Computed values

crystal & symmetry & system & functional & remark & formation energy [eV] \\
\hline
Hf3TiBi4 & Pmmn, #59 & neutral antisite Bi on the Ti sublattice, supercell size: 32 atoms, reference: pure elements & optB88-vdW & doubtful: it includes the strain energy of another functional's geometry & 1.58 \\
La2Pd2Bi & P4/mbm, #127 & neutral La vacancy defect, supercell size: 30 atoms, reference: pure elements & mBEEF & doubtful: it includes the strain energy of another functional's geometry & 3.30 \\
Hf4AuZnC2 & P-6m2, #187 & neutral Hf vacancy defect (site 1 of 2), supercell size: 32 atoms, reference: pure elements & PET-OMAD-S (machine-learned potential) & - & 4.81 \\
RaMnTeO6 & P312, #149 & neutral interstitial Xe, supercell size: 27 atoms, reference: pure elements & DFT-PBEsol & - & 4.20 \\
In3AlP4 & R-3m & neutral Al interstitial, 32-atom cell, from the pure elements & DFT-r2SCAN & - & -0.14 \\
SrPdF6 & R-3, #148 & neutral Sr vacancy defect, supercell size: 32 atoms, reference: pure elements & DFT-HSE06 & doubtful: it includes the strain energy of another functional's geometry & 15.12 \\
Hf2SnS5Se & - & neutral antisite Se on the S sublattice (site 2 of 5) in a sheet, supercell size: 27 atoms, reference: pure elements & PET-MAD-S 1.6 (machine-learned potential) & - & 0.26 \\
Mg2STe & I-42d, #122 & neutral antisite Te on the S sublattice, supercell size: 32 atoms, reference: pure elements & DFT-HSE06 & - & 1.22 \\